Calculated properties

PBEsol gives Ti4SiGeW2C8 [Cm] an atomic volume of 12.4 A^3/atom.

r2SCAN gives MgMoFe4 [F-43m] (remark: doubtful) an a of 6.825 angstrom.

BEEF-vdW gives the (110) face of tetragonal GeTe2 [I-42d] (6.2 Å slab) a theoretical band gap of 0.00 eV. Experimentally, GeTe2 (amorphous) has an optical gap of 0.85 eV (film, as-deposited, 100 nm thick, Tauc plot).

r2SCAN gives neutral H_i in trigonal MgCdZn4S6 [P3m1] (36-atom supercell) (remark: doubtful: the moment doesn't fit the electron count, so bands are partly filled on this k-mesh) a net spin magnetic moment per cell of 0.875 μB and a maximum atom-resolved spin moment of 0.164 μB.

HSEsol predicts that the (100) face of monoclinic CaMnF6 [C2/m] (11.7 Å slab) has a theoretical band gap of 4.96 eV.

HSE06 predicts that Au3Cu8 [C2/m] has a density of states N(E) averaged over approximately EF ± 0.4 eV of 0.231 states/eV per atom.

PBEsol gives neutral Rh_Zr in cubic MgZrRhNi [F-43m] (relative to the pure elements, supercell of 32 atoms) a formation energy E_f of 1.53 eV.

LDA gives In substituting for Sn (site 2 of 5) in Sn5Ge7 [Cm] (1 in 10) a density of states N(E) averaged over approximately EF ± 0.4 eV of 0.154 states/eV per atom.

r2SCAN gives the (001) face of orthorhombic YCoAl2 [Cmcm] (14.0 Å slab) a WF of 4.04 eV.

PBEsol gives rhombohedral SrNiCuSi [R3m] an atomic volume of 18.5 A^3/atom.

HISS predicts that the (001) surface of Cu8Sn [I4/mmm] (3.7 Å film) (remark: doubtful: it includes the strain energy of another functional's geometry) has a γ_surf of 1.28 J m-2.

HSE06 predicts that a neutral B interstitial in ZrMn2B2 [I4/mmm] (25-atom cell) has a density of states N(E) averaged over approximately EF ± 0.4 eV of 0.347 states/eV per atom, a degree of spin polarisation around EF of -12.87 %, a net spin magnetic moment per cell of 24.52 μB and a maximum atom-resolved spin moment of 2.973 μB.

r2SCAN predicts that Sn substituting for Sb (site 1 of 3) in Ba2AgZn3Sb4 [P-4m2] (12.5% Sn) (remark: doubtful) has a density of states N(E) averaged over approximately EF ± 0.4 eV of 0.234 states/eV per atom.

optPBE-vdW gives In3Sn [I4/mmm] a theoretical band gap of 0.00 eV.

HSE06 predicts that monoclinic ordered Zn0.375Cd0.625S [Pm] has an atomic volume of 23.3 A^3/atom.

r2SCAN+D3(BJ)-ATM predicts that Y_Ta in rhombohedral Ba2BiTaO6 [R-3] (1 of 4 replaced) (remark: doubtful) has a net spin magnetic moment per cell of 2 μB.

PBEsol predicts that Ga substituting for Co in NaH3Co2Mo2O10 [C2/m] (1 in 4) has a substitution energy E_sub of -2.39 eV.

r2SCAN predicts that orthorhombic Y3AuZn2AlGa2 [Amm2] has a ΔEf of -0.67 eV/atom.

r2SCAN+SOC predicts that a neutral Si interstitial in Ca2Pd4Ge3Si [P-4m2] (30-atom cell) has a density of states N(E) averaged over approximately EF ± 0.4 eV of 0.421 states/eV per atom.

r2SCAN predicts that the (110) face of tetragonal Ru4CoAl5 [P4/mmm] (6.3 Å slab) has a theoretical band gap of 0.00 eV.

SG4 predicts that Pd_Ag in tetragonal Nb2MoRu4Ag [P4/mmm] (1 of 4 replaced) (remark: doubtful: it includes the strain energy of another functional's geometry) has a substitution energy E_sub of -0.73 eV.

r2SCAN gives Mn_Ni (site 2 of 7) in monoclinic PtNi7Ge5Si3 [Pm] (1 of 14 replaced) a density of states N(E) averaged over approximately EF ± 0.4 eV of 0.319 states/eV per atom, a degree of spin polarisation around EF of -8.98 %, a net spin magnetic moment per cell of 2.287 μB and a maximum atom-resolved spin moment of 2.680 μB.

r2SCAN predicts that S_As (site 2 of 6) in monoclinic In6GaPAs6 [Cm] (1 of 18 replaced) has an a of 7.378 angstrom, a lattice parameter b of 4.273 angstrom, a unit cell dimension c of 24.45 angstrom, a doped-site bond distance d_avg, averaged over the 4 nearest neighbours of 2.650 angstrom and a change in average atomic volume of 0.376 %.

LDA gives a sheet of WSTe [R3m] (4 layers) an energy of cleavage of 0.33 J m-2.